Simulation summary

1. Pd_Te point defect in suspended monolayer 2H-MoTe2: dielectric-dependent range-separated hybrid r2SCAN (remark: the defect holds the carrier little better than the perfect sheet does; such values missed their lab check) transition level ε(-2/-1) measured from the VBM 2.11 eV, transition level ε(-2/-1) measured down from the CBM -0.21 eV, (-1/-2) charge transition level relative to the vacuum level -3.28 eV
2. monoclinic ZnGaInO4 (P2/m), W_Ga, cation-ordered cell, minimum-energy defect configuration for every charge state: HSE (remark: not checked against measurements) transition level ε(+1/+2) measured from the VBM 2.99 eV, pressure coefficient of the energy separation from the VBM up to the (+2/+1) level -17 meV/GPa, pressure coefficient of E_C − ε(+2/+1) 40 meV/GPa
3. alpha-quartz SiO2 (P3_221), Ga_Si, total magnetic moment 2 μB for q = +1 and 1 μB for q = 0, metastable configuration at q = 0: r²SCAN (remark: one charge would lose its carrier to a band; this method missed its lab check) transition level ε(0/+1) measured from the VBM -0.18 eV, transition level ε(0/+1) measured down from the CBM 6.79 eV
4. beta-Si3N4, Zn_Si, total magnetic moment 2 μB for q = 0 and 1 μB for q = -1: HSE transition level ε(-1/0) measured from the VBM 0.65 eV, transition level ε(-1/0) measured down from the CBM 5.11 eV